Simulation summary

When Hf substituting for Ti in Ti2Ni3Si4 (space group P21/c) (1 in 8) is calculated with LDA, the density of states N(E) averaged over approximately E_F ± 0.4 eV is 0.465 states/eV per atom.
When a neutral Pt vacancy (site 2 of 4) in Ti2Pt9In (space group P4/mmm) (24-atom cell) is calculated with PBEsol, the density of states N(E) averaged over approximately E_F ± 0.4 eV is 0.405 states/eV per atom.
We ran HSE06 on a neutral interstitial C atom (C_i) in Fe6Co (space group R-3m) (calculated in a cell of 28 atoms) and found that its density of states N(E) averaged over approximately E_F ± 0.4 eV is 0.310 states/eV per atom, its spin polarization P close to the Fermi level is -36.64 %, its net magnetic moment of the simulation cell (spin only) is 72.13 μ_B and its max. atomic spin moment m_s is 3.054 μ_B.
We ran r²SCAN on PtPbAsO6 (space group P312) and found that its density of states N(E) averaged over approximately E_F ± 0.4 eV is 0.314 states/eV per atom.
We ran optPBE-vdW on a neutral interstitial H atom (H_i) in WMo15 (space group Cmmm) (calculated in a cell of 32 atoms) and found that its density of states N(E) averaged over approximately E_F ± 0.4 eV is 0.681 states/eV per atom.
We ran PBEsol on a substitutional Al impurity at the Si site (Al_Si) in Ti3SiN2 (space group P6_3/mmc) (substituted fraction x = 1/8) and found that its density of states N(E) averaged over approximately E_F ± 0.4 eV is 0.374 states/eV per atom.
When TaW3S5Se3 (space group P3m1) is calculated with r²SCAN, the density of states N(E) averaged over approximately E_F ± 0.4 eV is 0.181 states/eV per atom.
We ran v2-sregTM on Ti7As2S2 (space group Imm2) and found that its density of states N(E) averaged over approximately E_F ± 0.4 eV is 0.654 states/eV per atom.
We ran HSEsol on Nb2SSe3 (space group P-6m2) and found that its density of states N(E) averaged over approximately E_F ± 0.4 eV is 0.617 states/eV per atom.
We ran HSE06 on a substitutional Cu impurity at the Au site (Cu_Au) in LaAuSi (space group P6_3/mmc) (25% Cu substitution) and found that its density of states N(E) averaged over approximately E_F ± 0.4 eV is 0.373 states/eV per atom.
When In4AlGa3N2As6 (space group Cm) is calculated with PBEsol, the density of states N(E) averaged over approximately E_F ± 0.4 eV is 0.070 states/eV per atom and the alloy formation enthalpy from the Pmm2 parent compounds In2Al2NAs3 and In2Ga2NAs3 is 0.864 meV/atom.
We ran HSE06 on Ge substituting for Al in V6MoAl (space group Pm-3) (1 in 4) and found that its density of states N(E) averaged over approximately E_F ± 0.4 eV is 0.663 states/eV per atom.
When Ag3AuSb4Te4 (space group Cm) is calculated with HSE06 (remark: doubtful: it relaxed to a cell whose proportions differ from the given one's by over 8%), the density of states N(E) averaged over approximately E_F ± 0.4 eV is 0.142 states/eV per atom and the alloy formation enthalpy from the C2/m parent compounds AgSbTe and AuSbTe is 8.757 meV/atom.
We ran r²SCAN on a substitutional Cd impurity at the Ti site (Cd_Ti) in Ti2Ag (space group I4/mmm) (5.56% Cd substitution) and found that its density of states N(E) averaged over approximately E_F ± 0.4 eV is 0.699 states/eV per atom.
When SnGe6Si (space group Cm) is calculated with GFN1-xTB (tight binding), the density of states N(E) averaged over approximately E_F ± 0.4 eV is 0.091 states/eV per atom.
We ran PBEsol on F substituting for N (site 1 of 2) in Zr3CN2 (space group P-6m2) (1 in 12) (remark: doubtful: the average over energy may be far from the value at the Fermi level itself, and can even change the other way) and found that its density of states N(E) averaged over approximately E_F ± 0.4 eV is 0.272 states/eV per atom.
When Sr8Te5Se (space group C2/m) is calculated with r²SCAN, the density of states N(E) averaged over approximately E_F ± 0.4 eV is 0.236 states/eV per atom and the alloy formation enthalpy from the R-3m parent compounds Sr4Te3 and Sr4Se3 is 8.205 meV/atom.
We ran HISS on a substitutional Bi impurity at the Sn site (Bi_Sn) in Ni6SnSe2 (space group Cm) (substituted fraction x = 1/4) and found that its density of states N(E) averaged over approximately E_F ± 0.4 eV is 0.379 states/eV per atom.
We ran r²SCAN on In4GaTe4Se (space group Imm2) and found that its density of states N(E) averaged over approximately E_F ± 0.4 eV is 0.413 states/eV per atom.
When a substitutional Cd impurity at the In site (Cd_In) (site 1 of 5) in Au4In5Sn3 (space group R3m) (6.67% Cd substitution) is calculated with r²SCAN, the density of states N(E) averaged over approximately E_F ± 0.4 eV is 0.342 states/eV per atom.
We ran PBEsol on K2LaRuO6 (space group Fm-3m) and found that its density of states N(E) averaged over approximately E_F ± 0.4 eV is 0.469 states/eV per atom.
When Pt4PdNi3Ge8 (space group Cm) is calculated with r²SCAN, the density of states N(E) averaged over approximately E_F ± 0.4 eV is 0.282 states/eV per atom.
We ran HSE06 on MgYCu4 (space group F-43m) and found that its density of states N(E) averaged over approximately E_F ± 0.4 eV is 0.336 states/eV per atom.
When a neutral Y-on-La antisite defect (Y_La) (site 5 of 5) in La12Y3Sc (space group P4/mmm) (calculated in a cell of 32 atoms) is calculated with PBEsol, the density of states N(E) averaged over approximately E_F ± 0.4 eV is 1.470 states/eV per atom.
When a substitutional Pb impurity at the Al site (Pb_Al) in G-phase MnAl12 (substituted fraction x = 1/24) is calculated with optPBE-vdW, the density of states N(E) averaged over approximately E_F ± 0.4 eV is 0.323 states/eV per atom.
When Y7Ir2Te2 (space group Imm2) is calculated with PBEsol, the density of states N(E) averaged over approximately E_F ± 0.4 eV is 0.808 states/eV per atom.
We ran PBEsol on a substitutional Cd impurity at the Ga site (Cd_Ga) (site 1 of 3) in Ca2Au3InGa4 (space group P-4m2) (25% Cd substitution) and found that its density of states N(E) averaged over approximately E_F ± 0.4 eV is 0.408 states/eV per atom.
We ran PBEsol on a neutral Mg-on-Y antisite defect (Mg_Y) in Mg2YAu (space group F-43m) (calculated in a cell of 32 atoms) and found that its density of states N(E) averaged over approximately E_F ± 0.4 eV is 0.513 states/eV per atom.
When MgY2Sn9 (space group P4/mmm) is calculated with r²SCAN, the density of states N(E) averaged over approximately E_F ± 0.4 eV is 0.436 states/eV per atom.
We ran PBEsol on a substitutional Br impurity at the O site (Br_O) in tetragonal SrCuO2 (substituted fraction x = 1/16) and found that its density of states N(E) averaged over approximately E_F ± 0.4 eV is 0.182 states/eV per atom.
When a substitutional Sn impurity at the Al site (Sn_Al) in SrTiPt2Al (space group I-4m2) (substituted fraction x = 1/5) is calculated with r²SCAN, the density of states N(E) averaged over approximately E_F ± 0.4 eV is 0.831 states/eV per atom.
When a neutral vacancy on the Ti sublattice (V_Ti) (site 4 of 5) in Ti12AgZn3 (space group P4/mmm) (calculated in a cell of 32 atoms) is calculated with HISS, the density of states N(E) averaged over approximately E_F ± 0.4 eV is 0.847 states/eV per atom.